The etch step (*O)2SiF2 + CF2(g) → (*O)SiF2-CF2-*O (CF2 inserting into the Si-O back bond; once the site has reacted with 1 HF) on (101) surface of α-cristobalite SiO2 with 4.9 fluorine atoms per square nanometer (1.63 nm² cell) was studied in r²SCAN+rVV10, where its Si-C distance at the transition state (a bond that the reaction forms) equals 1.90 Å, its O-C distance at the transition state (a bond that the reaction forms) equals 1.61 Å and its Si-O distance at the transition state (a bond that the reaction breaks) equals 1.85 Å. The reaction SiH4(g) + H* → SiH3* + H2(g) (exchange with a surface group; the molecule's Si atom gives one of its own H atoms to the leaving group, and takes the surface's) at a surface C atom at a step's edge on H-covered 4H-SiC(0001) with bilayer steps (2.62 nm² cell) was studied in r²SCAN+rVV10 (remark: the saddle covers only a later part of the step), where its Si-C distance at the transition state (a bond that the reaction forms) equals 2.34 Å, its Si-H distance at the transition state (a bond that the reaction forms) equals 1.52 Å, its H-H distance at the transition state (a bond that the reaction forms) equals 0.74 Å, its Si-H distance at the transition state (a bond that the reaction breaks, shorter of two) equals 3.09 Å, its Si-H distance at the transition state (a bond that the reaction breaks, longer of two) equals 3.22 Å and its C-H distance at the transition state (a bond that the reaction breaks) equals 1.57 Å.